First-principles data

| formula | system | theory | remark | result |
|---|---|---|---|---|
| Cl-terminated Si(100)-(2×1) (one Cl per dimer atom) | Br atom (in Br3Hf; bonded to Hf; one of 3 alike) of reacted HfBr4 (split into Br3ClHf (with Cl from the slab, with no bond to the surface) and Br (on Si)), coverage 0.85 per nm² | PBEsol ΔSCF on r²SCAN+rVV10 geometries | its lab check passed, but had no case like this; other products may be lower | Br 3d5/2 BE (vs. E_vac of the adsorbate-free surface, one-point calibration to experiment) 75.27 eV |
| bare Cu(111) | Br atom (in BBr2; bonded to B) of reacted BBr3 (split into BBr2 (on Cu) and Br (on Cu)), coverage 1.14 per nm² | PBEsol ΔSCF on r²SCAN+rVV10 geometries | its lab check passed, but had no case like this; other products may be lower | Br 3d5/2 XPS peak position on a Fermi-referenced binding-energy scale calibrated with one measured line 69.26 eV |
| α-cristobalite SiO2(101) surface with 4.9 single silanol groups per nm² | Br atom (in Br2HHfO; bonded to Hf; one of 2 alike) of the adsorbed product of the step O-HfBr3* + H2O → O-HfBr2(OH)* + HBr (earlier: HfBr4 binds at O-H and loses Br as HBr), coverage 0.61 per nm² | HSE06 ΔSCF on r²SCAN+rVV10 geometries | its lab check passed, but had no case like this; the product may have lower forms | Br 3d5/2 BE (vs. E_vac of the adsorbate-free surface, one-point calibration to experiment) 74.54 eV |
| bare (0001)-oriented ruthenium surface | Br atom (bonded to 3 Ru of the surface; one of 2 alike) of reacted Br2 (split into 2 × Br (on Ru)), coverage 0.99 per nm² | r²SCAN ΔSCF on r²SCAN+rVV10 geometries | other products may be lower | Br 3d5/2 XPS peak position on a Fermi-referenced binding-energy scale calibrated with one measured line 69.28 eV |
| clean (010) face of orthorhombic NiSi (Pnma, shortest axis b) | Br atom (in Br3Si; bonded to Si, and to Ni of the surface) of reacted SiBr4 (split into Br3Si (on Ni and Si) and Br (on Si)), coverage 0.89 per nm² | RPBE ΔSCF on r²SCAN+rVV10 geometries | its lab check passed, but had no case like this; the thin slab distorts; the surface is metastable, as it has a lower form; other products may be lower | Br 3d5/2 XPS peak position on a Fermi-referenced binding-energy scale calibrated with one measured line 69.72 eV |